DFT results

compound; system; method; remark; result
Fe in place of Ti paired with a vacancy of O at the head-to-tail 90° domain wall on (101) in tetragonal PbTiO3; charge +1, defect at (0.5, 0.5, 0.5) and (0.5, 0, 0.5) of the non-polar parent's cell, one defect per 89 Å² of wall; r2SCAN on r2SCAN+rVV10 geometries; "not checked against measurements; the periodic cell distorts the wall's potential step; uncorrected for its images' field, which can attract the wall"; "defect-to-DW binding energy (positive means attraction) 0.280 eV; abs(ΔE) between the two domains 0.005 eV"
F in place of O at the 180° domain wall on (010) in polar orthorhombic (Pca21) HfO2; with the tetragonal pattern reversed and the polar layers in register, which is locally Pbca, charge +1, defect at (0.25, 0.75, 0.25) of the non-polar parent's cell, 3-fold O site, one defect per 53 Å² of wall; PBEsol on r2SCAN+rVV10 geometries; "not checked against measurements; uncorrected for its images' field, which can attract the wall"; "defect-to-DW binding energy (positive means attraction) 0.001 eV; abs(ΔE) between the two domains 0.000 eV"
wurtzite GaN with O replacing N at the 180° domain wall on (21-30); stepped IDB* (a kink each 2½ cells), propagating through movement of those kinks, net defect charge +1, one defect in each 87 Å² of wall; r2SCAN+rVV10; "not checked against measurements; uncorrected for its images' field, which can attract the wall"; "defect-to-DW binding energy (positive means attraction) 0.198 eV; abs(ΔE) between the two domains 0.000 eV"
Zr_Ti at the 180° (100) domain wall in tetragonal PbTiO3; SrTiO3-clamped a and b axes, net charge 0 on the defect, crystal coordinates (0.5, 0.5, 0.5) in the non-polar parent cell, defect density on the wall 1 per 145 Å²; LDA on r2SCAN+rVV10 geometries; not checked against measurements; "defect-to-DW binding energy (positive means attraction) 0.091 eV; abs(ΔE) between the two domains 0.001 eV"
N in place of O at the 180° domain wall on (100) in tetragonal PbTiO3; with a and b clamped to SrTiO3, charge -1, defect at (0, 0.5, 0.5) of the non-polar parent's cell, one defect per 65 Å² of wall; r2SCAN on r2SCAN+rVV10 geometries; "not checked against measurements; uncorrected for its images' field, which can attract the wall"; "defect-to-DW binding energy (positive means attraction) 0.038 eV; abs(ΔE) between the two domains 0.000 eV"
Sn_Ti at the 180° (100) domain wall in tetragonal PbTiO3; SrTiO3-clamped a and b axes, net charge 0 on the defect, crystal coordinates (0.5, 0.5, 0.5) in the non-polar parent cell, defect density on the wall 1 per 65 Å²; r2SCAN on r2SCAN+rVV10 geometries; not checked against measurements; "defect-to-DW binding energy (positive means attraction) 0.118 eV; abs(ΔE) between the two domains 0.001 eV"
tetragonal PbTiO3:Sr (Sr_Pb at a head-to-tail 90° DW, wall plane (101)); 0 charge state, defect on the (0, 0, 0) site of the nonpolar parent phase's unit cell, one defect for every 89 Å² of wall; LDA on r2SCAN+rVV10 geometries; not checked against measurements; "defect-to-DW binding energy (positive means attraction) 0.012 eV; abs(ΔE) between the two domains 0.001 eV"
yttrium substituted on the hafnium site at the 180° domain wall on (010) in ferroelectric Pca2_1 Hf0.5Zr0.5O2; sign change of the tetragonal order parameter at a locally Pbca wall, polar sheets in register, layer-by-layer cation order along c, charge -1 defect at (x, y, z) = (0, 0, 0) of the nonpolar parent cell, one every 53 Å² of wall; r2SCAN+rVV10; "not checked against measurements; uncorrected for its images' field, which can attract the wall"; "defect-to-DW binding energy (positive means attraction) 0.042 eV; abs(ΔE) between the two domains 0.000 eV"
wurtzite AlN with S replacing N at the 180° domain wall on (11-20); defect in the +1 charge state, armchair inversion domain wall, 1 defect/107 Å² of wall; r2SCAN+rVV10; "not checked against measurements; uncorrected for its images' field, which can attract the wall"; "defect-to-DW binding energy (positive means attraction) 0.041 eV; abs(ΔE) between the two domains 0.000 eV"
Hf in place of Zr at the head-to-tail 90° domain wall on (011) in polar orthorhombic (Pca21) Hf0.5Zr0.5O2; a twin that exchanges b and c, by the operation (a,c,b), cations ordered in planes that alternate along a, charge 0, defect at (0.5, 0.5, 0) of the non-polar parent's cell, one defect per 75 Å² of wall; LDA on r2SCAN+rVV10 geometries; not checked against measurements; "defect-to-DW binding energy (positive means attraction) -0.003 eV; abs(ΔE) between the two domains 0.003 eV"
two Sc atoms substituting for Ga, paired, at the 180° domain wall on (10-10) in wurtzite GaN; (10-10) IDB*, defect charge q = 0, sites (0.333, 0.667, 0) and (-0.667, -0.333, 0) referred to the non-polar parent structure, wall area per defect 99 Å²; HSE06 on r2SCAN+rVV10 geometries; not checked against measurements; "defect-to-DW binding energy (positive means attraction) 0.107 eV; abs(ΔE) between the two domains 0.000 eV"
ytterbium substituted on the hafnium site at the 180° domain wall on (010) in ferroelectric Pca2_1 Hf0.5Zr0.5O2; sign change of the tetragonal order parameter at a locally Pbca wall, polar sheets in register, layer-by-layer cation order along c, charge -1 defect at (x, y, z) = (0, 0, 0) of the nonpolar parent cell, one every 53 Å² of wall; r2SCAN+rVV10; "not checked against measurements; uncorrected for its images' field, which can attract the wall"; "defect-to-DW binding energy (positive means attraction) 0.037 eV; abs(ΔE) between the two domains 0.000 eV"
lanthanum substituted on the hafnium site at the 180° domain wall on (010) in ferroelectric Pca2_1 HfO2; unflipped tetragonal distortion, zero polar-layer shift across the wall, q = -1, defect at x = 0, y = 0, z = 0 of the nonpolar parent cell, areal density 1/(106 Å²) on the wall; r2SCAN on r2SCAN+rVV10 geometries; "not checked against measurements; uncorrected for its images' field, which can attract the wall"; "defect-to-DW binding energy (positive means attraction) 0.224 eV; abs(ΔE) between the two domains 0.003 eV"
nitrogen substituted on the oxygen site at the 180° domain wall on (010) in ferroelectric Pca2_1 HfO2; with the tetragonal pattern reversed and the polar layers in register, which is locally Pbca, at +1% biaxial strain across the polar axis, charge -1, defect at (0.25, 0.75, 0.25) of the non-polar parent's cell, 3-fold O site, one defect per 53 Å² of wall; PBEsol on r2SCAN+rVV10 geometries; "not checked against measurements; uncorrected for its images' field, which can attract the wall"; "defect-to-DW binding energy (positive means attraction) 0.061 eV; abs(ΔE) between the two domains 0.000 eV"
O vacancy at the 180° domain wall on (010) in polar orthorhombic (Pca2₁) HfO2; with the tetragonal pattern reversed and the polar layers in register, which is locally Pbca, at +1% biaxial strain across the polar axis, charge +2, defect at (0.25, 0.25, 0.25) of the non-polar parent's cell, 4-fold O site, one defect per 53 Å² of wall; r2SCAN on r2SCAN+rVV10 geometries; "not checked against measurements; uncorrected for its images' field, which can attract the wall"; "defect-to-DW binding energy (positive means attraction) 0.001 eV; abs(ΔE) between the two domains 0.001 eV"
interstitial H in the +1 charge state bonded to O at a (21-30) 180° domain wall in wurtzite-phase ZnO; stepped IDB* (a kink each 2½ cells), propagating through movement of those kinks, net defect charge +1, one defect in each 89 Å² of wall; HSE06 on r2SCAN+rVV10 geometries; "not checked against measurements; the defect partly reverses its neighbours; uncorrected for its images' field, which can attract the wall"; "defect-to-DW binding energy (positive means attraction) 0.330 eV; abs(ΔE) between the two domains 0.001 eV"
Bi in place of Pb at the head-to-tail 90° domain wall on (101) in tetragonal PbTiO3; charge +1, defect at (0, 0, 0) of the non-polar parent's cell, one defect per 89 Å² of wall; LDA on r2SCAN+rVV10 geometries; "not checked against measurements; the periodic cell distorts the wall's potential step; uncorrected for its images' field, which can attract the wall"; "defect-to-DW binding energy (positive means attraction) 0.084 eV; abs(ΔE) between the two domains 0.002 eV"
La substituting for Hf paired with an O vacancy at the 180° domain wall on (100) in polar orthorhombic (Pca2₁) Hf0.5Zr0.5O2; DW with tetragonal motif retained and polar layers lined up, [001] layered cation order, net defect charge +1 e, frac. coords (0, 0, 0) and (0.25, -0.25, -0.25) in the nonpolar parent, O site (CN 3), 51 Å² of DW per defect; PBEsol on r2SCAN+rVV10 geometries; "not checked against measurements; the wall slides freely from some places; the fixed cell favours places midway through a step; the wall is held partway through a step, so it depends on the defects' spacing; uncorrected for its images' field, which can attract the wall"; defect-to-DW binding energy (positive means attraction) 0.303 eV
Y substituting for Zr paired with an O vacancy at the 180° domain wall on (010) in polar orthorhombic (Pca2₁) ZrO2; wall conserving the tetragonal pattern and polar-layer registry, q = +1 complex involving a 3-coordinate O site, at (0, 0, 0) and (-0.25, -0.25, -0.25) in the paraelectric parent cell, one per 54 Å² of wall; LDA on r2SCAN+rVV10 geometries; "not checked against measurements; the defect's form is only metastable; the wall slides freely from some places; uncorrected for its images' field, which can attract the wall"; defect-to-DW binding energy (positive means attraction) 1.255 eV
Y substituting for Hf paired with an O vacancy at the 180° domain wall on (010) in polar orthorhombic (Pca2₁) HfO2; opposite sign of tetragonal distortion in the two domains, no polar-layer offset, local Pbca structure, defect of charge +1 at fractional coordinates (0, 0, 0) and (0.25, -0.25, 0.25) of the paraelectric parent, 3-coordinated oxygen site, wall area 53 Å² per defect; r2SCAN+rVV10; "not checked against measurements; uncorrected for its images' field, which can attract the wall"; "defect-to-DW binding energy (positive means attraction) -0.031 eV; abs(ΔE) between the two domains 0.236 eV"
Al substituting for Hf paired with an O vacancy at the 180° domain wall on (010) in polar orthorhombic (Pca2₁) HfO2; opposite sign of tetragonal distortion in the two domains, no polar-layer offset, local Pbca structure, defect of charge +1 at fractional coordinates (0, 0, 0) and (0.25, -0.25, 0.25) of the paraelectric parent, 3-coordinated oxygen site, wall area 53 Å² per defect; HSE06 on r2SCAN+rVV10 geometries; "not checked against measurements; uncorrected for its images' field, which can attract the wall"; "defect-to-DW binding energy (positive means attraction) -0.005 eV; abs(ΔE) between the two domains 0.001 eV"
calcium substituted on the hafnium site at the 180° domain wall on (010) in ferroelectric Pca2_1 Hf0.5Zr0.5O2; sign change of the tetragonal order parameter at a locally Pbca wall, polar sheets in register, layer-by-layer cation order along c, charge -2 defect at (x, y, z) = (0, 0, 0) of the nonpolar parent cell, one every 53 Å² of wall; LDA on r2SCAN+rVV10 geometries; "not checked against measurements; uncorrected for its images' field, which can attract the wall"; "defect-to-DW binding energy (positive means attraction) 0.060 eV; abs(ΔE) between the two domains 0.001 eV"
wurtzite AlN with Ti replacing Al at the 180° domain wall on (10-10); IDB* zigzag wall, q = +1, 93 Å² of wall per defect; LDA on r2SCAN+rVV10 geometries; "not checked against measurements; uncorrected for its images' field, which can attract the wall"; "defect-to-DW binding energy (positive means attraction) 0.070 eV; abs(ΔE) between the two domains 0.000 eV"
interstitial H in the +1 charge state bonded to N at a (10-10) 180° domain wall in wurtzite-phase AlN; IDB* zigzag wall, q = +1, 93 Å² of wall per defect; PBEsol on r2SCAN+rVV10 geometries; "not checked against measurements; the defect partly reverses its neighbours; uncorrected for its images' field, which can attract the wall"; "defect-to-DW binding energy (positive means attraction) 0.548 eV; abs(ΔE) between the two domains 0.000 eV"